DFT results

At the r2SCAN level, GdMg in P4/mmm, #123 shows a G-modulus of 24.6 GPa, a tensile modulus of 61.6 GPa, a negative ratio of transverse to axial strain of 0.25, a mass per unit volume of 5.33 g cm⁻³, a bulk modulus of 40.9 GPa and an elastic anisotropy index Aᵁ of 2.3. In experiments on GdMg (CsCl type, Pm-3m), the density is 5.442 g/cm³ (powder, 302 K, X-ray diffraction).

According to r2SCAN, α-aluminum oxyhydroxide has a hole effective mass along the a axis of 1.8 mₑ, a c-axis hole mass m<sub>h</sub>,c of 2.9 mₑ and a m<sub>h</sub>* along b of 5.2 mₑ.